Computed values

rhombohedral Bi5Pb15Tl7O (No. 160), (0001) facet
functional: r2SCAN+rVV10
surface energy γ: 0.4 J m⁻²